Simulation summary

| Compound | Space group | System | Method | E<sub>CBM</sub> − E<sub>CBM</sub>(GaAs) at the HSE06 level [eV] | HSE06 valence band offset (hole barrier) from GaAs [eV] | Lower of the electron and hole barriers from GaAs (HSE06, most stable facet) [eV] |
|---|---|---|---|---|---|---|
| La2NiGeO6 | P21/c | (112) surface, against: GaAs | band alignment (HSE06, as a correction to r2SCAN+U) | 1.89 | 1.51 | 1.51 |